* the second transition state in the aqueous cleavage of the In-P bond of In(OH)2(H2O)-PH2 (a cluster model of InP) by water, 4 further explicit waters, in pure water, hydrolysis; at this point: In-P breaks: ωB97M-V/SMD//B3LYP-D4 In-P Wiberg bond order (bond to the leaving group) 0.14, IAO charge on the central In atom 1.54 e, IAO atomic charge on the departing P atom 0.09 e